First-principles data

Q: What does DFT-r2SCAN give for FeNi4 (I4/m)?
A: The degree of elongation of the equilibrium particle shape is 1, the equilibrium morphology flatness is 1, the average surface energy of the equilibrium crystal shape is 2.269 J/m², the formation energy at a particle size of 5 nm is 0.136 eV per atom and the particle sphericity from the Wulff construction is 0.93.

Q: What does DFT-r2SCAN give for Fe13Ir3 (P4/mmm)?
A: The degree of elongation of the equilibrium particle shape is 1, the equilibrium morphology flatness is 1, the average surface energy of the equilibrium crystal shape is 2.625 J/m², the formation energy at a particle size of 5 nm is 0.118 eV per atom and the particle sphericity from the Wulff construction is 0.98.

Task: estimate the r2SCAN+rVV10 result for rhombohedral Ba₄HfO₆ (R-3c, No. 167).
Answer: degree of elongation of the equilibrium particle shape 1.317, equilibrium morphology flatness 1, fraction of the Wulff shape covered by the predominant {hkl} family 42 %, average surface energy of the equilibrium crystal shape 0.91 J/m², formation energy at a particle size of 5 nm -3.062 eV per atom and particle sphericity from the Wulff construction 0.94

Q: What does DFT-r2SCAN give for monoclinic Sr₂Ir₃O₈ (C2/m, No. 12)?
A: The degree of elongation of the equilibrium particle shape is 1.18, the equilibrium morphology flatness is 1.178, the fraction of the Wulff shape covered by the predominant {hkl} family is 30 %, the average surface energy of the equilibrium crystal shape is 1.00 J/m², the formation energy at a particle size of 5 nm is -1.496 eV per atom and the particle sphericity from the Wulff construction is 0.92.

Task: estimate the DFT-r2SCAN result for tetragonal Mn₃Co₄Ga (I4/mmm, No. 139).
Answer: degree of elongation of the equilibrium particle shape 1, equilibrium morphology flatness 1.02, average surface energy of the equilibrium crystal shape 2.189 J/m², formation energy at a particle size of 5 nm 0.034 eV per atom and particle sphericity from the Wulff construction 0.96

Q: What does DFT-r2SCAN give for orthorhombic Sc₂Ir₃Si₄ (Cmce, No. 64)?
A: The degree of elongation of the equilibrium particle shape is 1.02, the equilibrium morphology flatness is 1.11, the fraction of the Wulff shape covered by the predominant {hkl} family is 30 %, the average surface energy of the equilibrium crystal shape is 1.695 J/m², the formation energy at a particle size of 5 nm is -0.782 eV per atom and the particle sphericity from the Wulff construction is 0.96.

Q: What does r2SCAN+D4 give for triclinic CuC₃N₃H₄Br (P-1, No. 2)?
A: The degree of elongation of the equilibrium particle shape is 1.86, the equilibrium morphology flatness is 1.467, the fraction of the Wulff shape covered by the predominant {hkl} family is 27 %, the average surface energy of the equilibrium crystal shape is 0.21 J/m², the formation energy at a particle size of 5 nm is -0.045 eV per atom and the particle sphericity from the Wulff construction is 0.79.

Q: What does r2SCAN+rVV10 give for Li2Cu2ZrSe4 (C2/m)?
A: The degree of elongation of the equilibrium particle shape is 1.26, the equilibrium morphology flatness is 1.96, the fraction of the Wulff shape covered by the predominant {hkl} family is 40 %, the average surface energy of the equilibrium crystal shape is 0.40 J/m², the formation energy at a particle size of 5 nm is -0.980 eV per atom and the particle sphericity from the Wulff construction is 0.807.